DFT results

According to DFT (r2SCAN), 15.8 O/nm² at the interface of two hcp Ru(0001) crystals (from bottom to top, no twist between close-packed directions) (remark: an idealized interface) has an average Bader charge per O atom in the interlayer of -0.95 e and a closest O-Ru approach of 2.01 Å.
At the ωB97M-V//ωB97X-D3(BJ) level, the gas-phase oxygen transfer MoOCl3 + CO → MoCl3 + CO2 shows a Eckart tunneling factor at the highest transition state (100 °C, doublet path) of 1.4, a Eckart tunneling factor at the highest transition state (200 °C, doublet path) of 1.2, a Eckart tunneling factor at the highest transition state (300 °C, doublet path) of 1.1 and a Eckart tunneling factor at the highest transition state (400 °C, doublet path) of 1.1.
According to r²SCAN+rVV10, rutile TiO₂ with 1 Ti replaced by Gd and 1 O by F in a supercell of 8 formula units (most stable configuration found, fully relaxed cell, P1 symmetry) (remark: not checked against measurements) has an average distance from Ti to its bonded neighbors of 1.930 Å, a minimum first-shell bond length R_min of Ti of 1.776 Å, a Ti effective coordination number of 5.3, a maximum deviation of titanium from its ideal crystallographic position of 0.28 Å, an average distance from Gd to its bonded neighbors of 2.232 Å and a minimum first-shell bond length R_min of Gd of 2.186 Å.
At the LAK on r²SCAN geometries level, an O atom (bonded to 1 In, 1 Ga and 1 Zn at 1.81 to 2.08 Å) in amorphous InGaZnO4 (cooled at 270 K/ps) (defect-free, quenched sample 6) (remark: such values missed their lab check; a learned potential made the glass) shows a C_Q(¹⁷O) of 4.61 MHz.
At the HISS level, an O vacancy occupied by a single H atom in amorphous In-Ga-Zn-O (In:Ga:Zn = 4:1:1) (remark: a learned potential made the glass; not checked against measurements; in r2SCAN it would probably ionise first at some sites) shows a σ_sites of the minimum single-hop barrier for H moving from a metal to a hydroxyl, q = +1 of 0.32 eV and a site-to-site variation (standard deviation) of the lowest single-step migration energy, H moving among metals at charge +1 of 0.77 eV.
According to DD-r²SCAN, a phosphorus atom occupying a germanium lattice site next to an interstitial fluorine atom in zinc blende Si₀.₅Ge₀.₅ (F-43m) (ordered alloy, ground-state structure in each charge state) (remark: not checked against measurements) has a defect relaxation volume for q = 0 of 2.8 Å^3, a dE_f/dε for biaxial strain in the (001) plane, tension positive, q = 0 of -20 meV/%, a minimum ∂E_form/∂ε over orientations, uniaxial tension along [110] with lateral relaxation, charge state 0 of -10 meV/% and a strain derivative of the defect formation energy for uniaxial stress along [110] (tensile strain positive), charge state 0, maximum over defect orientations of -9 meV/%.
At the optB88-vdW//PBE0-D3(BJ) level, the gas-phase reaction AlH(CH3)Br → AlHBr + CH3 (remark: not checked against measurements) shows a ΔH_rxn at 298 K of 322.2 kJ mol⁻¹.
According to HSE06-D3//r²SCAN+rVV10, SiMe3Cl adsorbed on Si(100)-(2×1), with one NH2 and one H on each dimer, and every NH2 on the same side of the row (molecular adsorption, coverage 0.85 nm⁻²) (remark: not checked against measurements) has an adsorbate binding energy Eb (more negative = stronger binding) of -0.51 eV.
At the ωB97X-D3(BJ) level, gaseous InS⁻ (singlet, anion of: indium monosulfide) shows a zero-point vibrational energy of 0.026 eV and an ω_harm of 420 cm^-1.
According to r²SCAN+rVV10 + harmonic transition-state theory on rescaled rev-vdW-DF2 geometries and vibrations, upward diffusion of subsurface carbon at the Al/Co-terminated (110) facet of CoAl (C areal density 1.5 nm⁻², from the energetically preferred site 2.15–4.3 Å below the surface to that in the top 2.15 Å) (remark: not checked against measurements; the slab may have a lower magnetic state; a whole plane shifted sideways, so it may depend on the slab's size) has a rate constant at 200 °C expressed as log₁₀(k/s⁻¹) of 5.2, a rate constant at 300 °C expressed as log₁₀(k/s⁻¹) of 6.6 and a rate constant at 400 °C expressed as log₁₀(k/s⁻¹) of 7.6.
At the r²SCAN+rVV10//rev-vdW-DF2 level, NH/IrSi(011), Si-terminated (axes b < a < c) (periodic surface cell of 1.57 square nanometres) (remark: not checked against measurements; the surface itself rearranges; lies above a mixture of thinner and denser layers in rev-vdW-DF2) shows a mean energy of formation per adsorbate from NH₃(g) and H₂(g) at 12.7 per nm² of 0.38 eV, a mean energy of formation per adsorbate from NH₃(g) and H₂(g) at 14.0 per nm² of 0.52 eV and a mean energy of formation per adsorbate from NH₃(g) and H₂(g) at 14.6 per nm² of 0.59 eV.
According to r²SCAN+rVV10, the reaction C3H7O* + H* → iPrOH at a full inhibitor layer of isopropanol (bound by iPrOH + OH* → C3H7O* + H2O; 5.0 per nm²) on amorphous HfO2 with 6.7 OH per nm² (1.19 nm² cell) (remark: this method missed its lab check on layers' densities and losses; one patch of a glass that a learned potential made) has an activation energy Ea of 0.54 eV, a reaction energy to the adsorbed products of 0.16 eV, an E_rxn, separated final state of 1.19 eV and an energy of desorption of the volatile product of 1.03 eV.